Simulation summary

Sn6Br5Cl7 (Amm2)
functional: r²SCAN+rVV10
average volume per atom: 33.1 Å³/atom

CuAg4Au4 (I4/mmm)
functional: r2SCAN
average volume per atom: 16.8 Å³/atom

Rh₂IrZn (P4/mmm)
functional: r2SCAN
average volume per atom: 13.7 Å³/atom

NbIr₅ (Cmmm)
functional: r2SCAN
average volume per atom: 14.7 Å³/atom